First-principles data

formula; method; remark; excess energy of O on a substitutional site over the most favorable O configuration there [eV]; energy of the O interstitial relative to the lowest-energy O configuration there [eV]
O migration in bulk Rh; PBEsol; the same calculation in r2SCAN missed its lab check; 0.25; 0.00
O diffusion along the Σ13 (510)[001] symmetric tilt grain boundary in bcc Mo; r2SCAN; this method missed its lab check; 1.05; 0.00